Calculated properties

Formula & Space group & System & Functional & Remark & Result \\
\hline
Y2SiTe & I4_1/amd & same cell size and shape as Y2SiSe & DFT-HSE06 & - & theoretical band gap 0.00 eV \\
SnGeO4 & I-4m2 & +2% biaxial strain in the (001) plane & DFT-r2SCAN & doubtful: two programs disagree under PBEsol & lattice thermal conductivity across the c axis at 300 K 8.742 W/(m K) \\